Calculated properties

Calculations on substitutional fluorine on the carbon site in rhombohedral TaHfC2 (space group R-3m, no. 166) (1 in 14) with PET-MAD-S 1.6 (machine-learned potential) yield a substitutional energy of -2.3 eV.

With PW91, we obtain for substitutional hafnium on the tin site in cubic SnRbCsI6 (space group F-43m, no. 216) (1 in 4) (remark: doubtful: it includes the strain energy of another functional's geometry) a substitutional energy of -3.2 eV.

Calculations on substitutional bismuth on the lead site in monoclinic TiPbO3 (space group Pm, no. 6) (1 in 6) with LDA (remark: doubtful: it includes the strain energy of another functional's geometry) yield a substitutional energy of 1.4 eV.

Calculations on substitutional boron on the germanium site in chalcopyrite CaGeN2 (1 in 8) with PBE+D3(BJ) (remark: doubtful: it includes the strain energy of another functional's geometry) yield a substitutional energy of 0.9 eV.

With GGA-PBE, we obtain for substitutional silicon (site 1 of 2) in R8 Ge (space group R-3, no. 148) (1 in 32) a substitutional energy of 0.3 eV.

With GGA-PBE, we obtain for substitutional gold on the iridium site in rhombohedral Co3IrGeSi3 (space group R3, no. 146) (1 in 4) (remark: doubtful: it includes the strain energy of another functional's geometry) a substitutional energy of 2.4 eV.

Calculations on substitutional rubidium on the potassium site (8-fold site) in tetragonal TaK3O8 (space group I-42m, no. 121) (1 in 6) with GGA-PBE yield a substitutional energy of 0.0 eV.

Calculations on substitutional zinc on the aluminum site in inverse perovskite AlSc3N (1 in 7) with GGA-PBEsol yield a substitutional energy of 0.4 eV.

With optB88-vdW, we obtain for substitutional arsenic on the selenium site (site 3 of 6) in triclinic MoWTeSe3 (space group P1, no. 1) (1 in 12) a substitutional energy of 1.4 eV.

With SevenNet-0 (machine-learned potential), we obtain for substitutional lithium on the copper site in tetragonal CuS (space group P42/mmc, no. 131) (1 in 16) a substitutional energy of -1.3 eV.

Calculations on substitutional bismuth on the selenium site (site 2 of 3) in trigonal Cd4SSe3 (space group P3m1, no. 156) (1 in 12) with PBE+D3(BJ) (remark: doubtful: it includes the strain energy of another functional's geometry) yield a substitutional energy of 2.5 eV.

With AM05, we obtain for Cl substituting for Se in AgSnSe2 (space group R-3m) (1 in 14) (remark: doubtful: it includes the strain energy of another functional's geometry) a substitutional energy of -0.4 eV.

Calculations on substitutional tin on the silicon site (site 1 of 2) in monoclinic GeSi3O8 (space group C2, no. 5) (1 in 6) with GGA-PBEsol yield a substitutional energy of 4.8 eV.

With GGA-PBE, we obtain for F substituting for O in LiCrO2 (space group C2/m) (1 in 16) a substitutional energy of 1.0 eV.

With PBE+D3(BJ), we obtain for substitutional antimony on the vanadium site in trigonal VWS3Se (space group P3m1, no. 156) (1 in 4) a substitutional energy of 4.2 eV.

With SevenNet-0 (machine-learned potential), we obtain for substitutional indium on the cadmium site in rhombohedral PbCdSSe (space group R3m, no. 160) (1 in 7) a substitutional energy of -0.1 eV.